Within HSE06 ΔSCF, a Si atom (bonded to 4 O at 1.58 to 1.70 Å; 1.8 Å from the defect's centre; 1.1 Å into the amorphous SiO2 from the interface) at an O vacancy (charge +2; 0.6 Å into the amorphous SiO2 from the interface) in a stack of amorphous SiO<sub>2</sub> with a monoclinic HfO<sub>2</sub>(001) overlayer (remark: atoms' shifts narrowly missed their lab check; one small model of the interface; atoms move off their sites; the frozen core made Si's shifts 12% too large in test molecules) is found to have a Si 2p binding energy shift relative to the average inside the defect-free amorphous SiO<sub>2</sub> of 0.88 eV.

Zn-substituted Ge (Fd-3m, dopant site fraction 3.12%, dopant density 1.4×10²¹ cm⁻³) (periodic array of neutral dopants, at the undoped r2SCAN lattice, no spin-orbit coupling, conduction band edge taken at L) was studied in HSE06 on r²SCAN geometries (remark: not checked against measurements), where its conduction valley offset ΔE<sub>Γ</sub> from the band edge (undoped host) equals -0.047 eV, its doping shift ΔE<sub>Γ</sub> − ΔE<sub>c</sub> of the CB valley at Γ relative to the band edge equals 0.041 eV, its undoped-host conduction valley offset from the CBM at 0.81 along Γ→X equals 0.323 eV and its Δ-valley shift with respect to the CB edge due to doping (valley at 0.81 of Γ→X) equals -0.029 eV.

the gas-phase ligand exchange GaH2(CH3) + AlH3 → GaH3 + AlH2(CH3) was studied in PW6B95-D3(BJ)//ωB97X-D3(BJ) (remark: not checked against measurements; the saddle lies below the separated products), where its activation enthalpy at 298 K relative to the separated reactants on the singlet surface equals -48.7 kJ/mol.

manganese at the coincidence-lattice interface of molybdenum (110) with the nitrogen-terminated (111) face of TiN (one solute atom per 0.98 nm², matched at 14:13 surface cells, rotated by 0.8°, TiN strained by 0.2% and -2.7%) was studied in DFT-PBEsol (remark: the same calculation in r2SCAN missed its lab check; an idealized interface, with no sites tried inside the TiN; the fracture surfaces are metastable), where its Rice-Wang change in cleavage work per impurity atom (negative when embrittling), impurity left on the TiN side of the cleaved interface equals -1.89 eV.

a silver adatom on magnesium (0001) was studied in r²SCAN+rVV10 (remark: this method missed its lab check on metal adatoms), where its ΔE<sub>ads</sub> from the free atom (negative = exothermic) equals -2.388 eV.

Within DFT-r2SCAN, an extra C atom in amorphous Ir45Ta55 (in one cell, at the most stable site, with nearby atoms Ta 2.09, Ta 2.11, Ta 2.16, Ta 2.20, Ta 2.27, Ta 2.34 Å away, without zero-point energy) (remark: not checked against measurements; a learned potential made the glass) is found to have a ΔE<sub>sol</sub> per atom at the most stable site, referenced to diamond of -0.91 eV.

Within RPBE on r²SCAN geometries, one impact of a neutral 50 eV Ar atom on bare monoclinic HfO2(-111) (incident at 75° from the normal, on a line that passes 1.67 Å from Hf 0.9 Å below the top and 1.94 Å from O 0.4 Å below the top, slab at 0 K, at the moment of the greatest force on the projectile) (remark: not checked against measurements; one trajectory, not a mean) is found to have a PE vs. resting slab + distant projectile of 6.53 eV.

Within LAK on r²SCAN geometries, an O atom (bonded to 2 In and 1 Ga; 1.54 Å from the defect) at interstitial H (charge -1; as a hydroxyl; nearest metals Ga at 2.4 Å, Ga at 2.5 Å, Zn at 2.5 Å, In at 2.7 Å and In at 2.7 Å) in amorphous multicomponent oxide with In, Ga and Zn cations in a mole ratio of 3:2:1 (remark: such values missed their lab check; a learned potential made the glass; it may ionize in a larger cell; metals trap two of the electrons, and in HSE06 such forms are almost never as stable as charge +1) is found to have a nuclear quadrupole coupling constant C_Q of ¹⁷O of 3.65 MHz.

Within r²SCAN-D4/SMD//B3LYP-D4, Si–N bond cleavage in Si(CH<sub>2</sub>SiH<sub>3</sub>)(OH)<sub>2</sub>-NHSiH<sub>3</sub> (a cluster model of SiCN) by H<sub>2</sub>PO<sub>4</sub>⁻ in aqueous solution (3 further explicit waters, etchant at 1 mol/L, associative path) (remark: this method missed its lab check; the change with temperature is unreliable; ωB97M-V's Si-N barriers are far below those from measured etch rates) is found to have a decadic logarithm of the Eyring–Polanyi rate per bond in s⁻¹ at 80 °C with etchant at 1 mol dm⁻³ of 3.2 and a decadic logarithm of the Eyring–Polanyi rate per bond in s⁻¹ at 160 °C with etchant at 1 mol dm⁻³ of 3.0.

Within r²SCAN ΔSCF on r²SCAN+rVV10 geometries, a surface O atom (bonded to 2 H and Zn; donating an H bond to O; 0.7 Å above the adsorbate-free surface's top heavy atom) beside reacted SiH3(NiPr2) (split into C6H16NSi (on O) and H (on Zn)) on hydroxylated wurtzite ZnO(0001) (5.6 bridging OH/nm²) (coverage 0.92 per nm²) (remark: its lab check passed, but had no case like this; the slab has an unscreened polarization field; the slab's own field lowers the top's lines by roughly 0.2 eV against the substrate's; other products may be lower) is found to have a BE(O 1s) relative to E<sub>vac</sub> of the surface prior to adsorption (single-line experimental calibration) of 536.16 eV, a ΔE<sub>B</sub>(O 1s) relative to the substrate line of 2.88 eV and an initial-state part of BE(O 1s) − BE(substrate O 1s) of 1.22 eV.

SiHCl<sub>3</sub>* → SiHCl<sub>2</sub>* + Cl* on the Si-terminated TaSi<sub>2</sub>(10-12) surface with 7.9 CH<sub>3</sub>/nm² preadsorbed (1.53 nm² cell) was studied in harmonic transition-state theory on r²SCAN+rVV10//rev-vdW-DF2 (remark: the same calculation in rev-vdW-DF2 missed its lab check on clean surfaces' barriers; the surface itself rearranges; the layer rearranges into a higher form than its reference, and a lower one may exist; an adsorbed state may be short-lived; the layer has a lower arrangement that the search missed; the barrier may be too high, as the path starts above the reactants' lowest state; the barrier may be too low, as DFT didn't follow the whole path), where its log10 of the reverse rate constant in s⁻¹ at 300 °C, per site at unit coverages equals -6.6.

a freestanding ZrO<sub>2</sub> membrane with (111) faces and 5 cation layers, derived from the polar oIII polymorph (Pca2_1) (polar axis c, with 1 × (O added as a peroxide) on each face per 46 Å² cell) was studied in PBEsol on r²SCAN+rVV10 geometries (remark: not checked against measurements; includes the effect of the field from its faces' net charge; it may have no barrier to the lower form; only metastable), where its peroxide formation energy per added O, referenced to the clean slab and O<sub>2</sub> (negative = exothermic) equals 0.092 eV.

A nitrogen atom occupying an oxygen lattice site paired with a titanium atom occupying a magnesium lattice site in magnesium monoxide (charge -1, spin 1, about C2 symmetry, nucleus: O with 5 Mg at 2.05 to 2.11 Å and 1 Ti at 2.20 Å, 2.2 Å from the atom with the most spin) was studied in DD-PBE0 on HSE06 geometries, where its ¹⁷O isotropic hyperfine coupling constant equals 0.45 MHz, its ¹⁷O anisotropic HFCC A<sub>aniso</sub> (A∥ = A<sub>iso</sub> + 2A_aniso) equals -1.55 MHz, its eQV_zz/h at the ¹⁷O nucleus equals -0.51 MHz and its ∫(ρ↑ − ρ↓) dV over the atom's Voronoi cell equals 0.032 electrons.

Within DFT-r2SCAN, an O atom (neighbours Ga at 1.89 Å (which has 4 O), Ga at 1.90 Å (4 O), Ga at 2.02 Å (4 O); 1.98 Å from the defect) at an O vacancy (charge 0; the missing O was bonded to 3 Ga; nearest metals Ga at 1.5 Å, Ga at 1.7 Å, Ga at 1.9 Å, Ga at 3.6 Å and Ga at 3.6 Å) in amorphous ternary oxide containing indium and gallium in a mole ratio of 1 to 5 (remark: not checked against measurements; a learned potential made the glass; with the core hole its sign may differ) is found to have a ΔE<sub>B</sub>(O 1s, initial state) with respect to the pristine-film O average of 0.12 eV and an initial-state contribution to the O 1s binding energy shift, referenced to the same atom with no defect present of 0.78 eV.

Within rev-vdW-DF2, an ordered monolayer of the carboxylic acid C7H6O2 (R-COOH → RCOO* + ½ H2, R = phenyl) on adsorbate-free Pd(111) surface (3.81 molecules per nm², 2 per cell) (remark: not checked against measurements; r2SCAN+rVV10's magnetism here may be an artefact) is found to have an energy change per molecule on reaction of the gas with the uncoated surface (negative if energy is released) of -0.61 eV, an areal reaction energy ΔE/A (uncoated surface and gas as reference, ΔE < 0 favorable) of -2.3 eV/nm² and a Φ<sub>bare</sub> of 5.57 eV.

Hafnium at an interstitial site in cubic boron monoarsenide in F-43m (in the lowest form on its migration path) was studied in DFT-HSE06 (remark: not checked against measurements), where its minimum principal component of the elastic dipole tensor for q = 0 (positive = expansive) equals 12.1 eV, its intermediate eigenvalue of the elastic dipole tensor in charge state 0 (positive for lattice expansion) equals 12.1 eV and its highest principal component of the elastic dipole tensor, P<sub>max</sub> (charge state 0, positive for expansion of the host) equals 50.5 eV.